When AlGa₃NPAs₂ (Cm) is calculated with HSE06, the enthalpy of formation is -0.45 eV atom⁻¹. We ran PBEsol on Co3PdNi3 (I4mm) and found that its enthalpy of formation is 0.04 eV atom⁻¹. When Sr4Pt2Pd (R-3m) is calculated with r²SCAN+SOC, the enthalpy of formation is -0.68 eV atom⁻¹. When Zr₂TiS₃Se₃ (Cm) is calculated with r²SCAN+D3(BJ), the enthalpy of formation is -1.61 eV atom⁻¹. Experiment gives VO2 (α) a formation enthalpy of -715.5 kJ/mol (298 K). When VO₂ (vanadium dioxide) (C2/m) is calculated with LDA (remark: doubtful: it includes the strain energy of another functional's geometry), the enthalpy of formation is -2.65 eV atom⁻¹. We ran PBEsol on MgHg₂S₃ (Cmc2₁) and found that its enthalpy of formation is -0.60 eV atom⁻¹. When TiNbMo₂N₄ (P6̄m2) is calculated with vdW-DF-cx (remark: doubtful: it includes the strain energy of another functional's geometry), the enthalpy of formation is -1.29 eV atom⁻¹. When TaCo2 (Fd-3m) is calculated with PBEsol, the enthalpy of formation is -0.26 eV atom⁻¹. When NiIn₆Bi₂ (P6̄2m) is calculated with r²SCAN+rVV10, the enthalpy of formation is -0.01 eV atom⁻¹. We ran PBEsol on In₃Ga₃N₃PAs₂ (P1) and found that its enthalpy of formation is 0.03 eV atom⁻¹. When Ge₂O₃ (R3̄) is calculated with mBEEF (remark: doubtful: it includes the strain energy of another functional's geometry), the enthalpy of formation is -1.61 eV atom⁻¹. We ran LDA on Mg6Bi2N (Fm-3m) and found that its enthalpy of formation is -0.47 eV atom⁻¹. We ran PBEsol on BaAg₃Sn (I4mm) and found that its enthalpy of formation is -0.27 eV atom⁻¹. When TaMo4S10 (Cm) is calculated with r²SCAN+SOC (remark: doubtful: it includes the strain energy of another functional's geometry), the enthalpy of formation is -1.04 eV atom⁻¹. We ran HSE06 on PdZrAs₂ (P4/nmm) (remark: doubtful: it includes the strain energy of another functional's geometry) and found that its enthalpy of formation is -0.90 eV atom⁻¹. When La₆Ni₄N₆SbP₃ (Amm2) is calculated with r2SCAN, the enthalpy of formation is -1.24 eV atom⁻¹. When ordered Ca₃Sn₀.₅Si₀.₅O (Fm3̄m) is calculated with AM05, the enthalpy of formation is -1.63 eV atom⁻¹. We ran PBEsol on Co₅Al₂Ga₄ (Imm2) and found that its enthalpy of formation is -0.42 eV atom⁻¹. We ran optB86b-vdW on MgAu₂Sn (Fm3̄m) (remark: doubtful: it includes the strain energy of another functional's geometry) and found that its enthalpy of formation is -0.34 eV atom⁻¹. We ran MACE-MPA-0 (machine-learned potential) on BeCdHgS₃ (P3m1) and found that its enthalpy of formation is -0.48 eV atom⁻¹. We ran r²SCAN+rVV10 on HfW₂RuO₈ (Cmm2) and found that its enthalpy of formation is -2.30 eV atom⁻¹. We ran PBEsol on Au₄CuGa₂ (Pbam) and found that its enthalpy of formation is -0.13 eV atom⁻¹. We ran MS-PBEl on Pd₂AgSn (Fm3̄m) (remark: doubtful: it includes the strain energy of another functional's geometry) and found that its enthalpy of formation is -0.42 eV atom⁻¹. We ran rVV10 on CdClI (P2₁/m) and found that its enthalpy of formation is -1.08 eV atom⁻¹.